Calculated properties

| compound | space group | functional | compression modulus [GPa] |
|---|---|---|---|
| Ge1 Mg1 Pt2 | #63 | r²SCAN+rVV10 | 151 |